Simulation summary

clean Ru(0001) compared with amorphous HfO2 with an OH density of 6.7 nm⁻², initial uptake of HfI4 with no inhibitor, precursor at 10 Pa / transition-state theory on r²SCAN+rVV10 (no better than guessing on published processes) (remark: this method missed its lab check on sticking probabilities; first steps on ideal surfaces, not a film's selectivity; one patch of a glass that a learned potential made; this approach missed its lab check on selectivity; uptake on HfO2 may be too high; uptake on Ru(0001) may be too high) / decadic logarithm of the uptake rate ratio r(Ru(0001))/r(HfO2) at 150 °C 0.0 / decadic logarithm of the uptake rate ratio r(Ru(0001))/r(HfO2) at 250 °C 0.0 / decadic logarithm of the uptake rate ratio r(Ru(0001))/r(HfO2) at 350 °C 0.0